{"formula": "α-cristobalite SiO2(101) with 4.9 single silanols per nm²", "case": "band of the Si-O stretch of OH bonded to Si (mixed with the motion of the slab's own bonds; bend of OH bonded to Si; 3 modes per cell) at the reacting site after the step Hf-O-H* + HfCl4 → Hf-O-HfCl3* + HCl (earlier: HfCl4 binds at O-H and loses Cl as HCl, then H2O replaces the grafted group's Cl with OH, releasing HCl (three times)), 1.6 nm² cell", "xc": "r2SCAN+rVV10", "remark": "such values missed their lab check in r2SCAN+rVV10; the product may have lower forms", "intensity-weighted ⟨ν̃_harm⟩ [cm⁻¹]": 963, "harmonic vibrational frequency upon H-to-D isotopic substitution [cm⁻¹]": 939}
{"formula": "diamond cubic Si", "sg": "Fd-3m", "case": "C on Si's site next to interstitial Co, charge 0, C2v symmetry, local vibrational mode: the 2nd highest of 3 found about its light atoms", "xc": "r2SCAN meta-GGA", "remark": "further local modes may be missing", "harmonic wavenumber ν̃ [cm⁻¹]": 629, "ω_harm (64-site cell, 1 k-point) [cm⁻¹]": 606, "harmonic vibrational wavenumber after ¹²C → ¹³C isotopic substitution of the defect's C [cm⁻¹]": 610, "wavenumber ν̃ in the harmonic approximation (Si-30 replacing one Si-28 atom 1.98 Å away from the defect's C) [cm⁻¹]": 627}